Computed values

Calculations on BaHg2Bi (Fm-3m) with r2SCAN+rVV10 yield a magnetic moment of 0.00 Bohr magnetons per atom.
With LDA, we obtain for VRbB2O6 (#9) a magnetic moment of 0.00 Bohr magnetons per atom.
Calculations on Si3O4NCl (#8) (temperature: 300) with r²SCAN yield a largest eigenvalue of κ_lat (r2SCAN, phonon BTE, T = 300 K) of 16.90 W/m·K, a lowest directional κ_L at room temperature (r2SCAN, phonon BTE) of 13.42 W/m·K, an anisotropy factor κ_lat(max)/κ_lat(min) at room temperature from the BTE with the r2SCAN meta-GGA of 1.26, a r2SCAN-BTE orientationally averaged lattice thermal conductivity at room temperature in the isotopically pure limit of 15.24 W/m·K, an average frequency-normalised phonon broadening at room temperature at the r2SCAN level of 0.9 % and a relative coherence contribution to the lattice thermal conductivity at room temperature (BTE, r2SCAN) of 1 %.
Calculations on BaNaSb (#189) with r2SCAN+rVV10 with independent particles and G0W0's gap, where absorption reaches 1 per μm yield an optical absorption edge taken at α = 1 μm⁻¹ of 1.76 eV.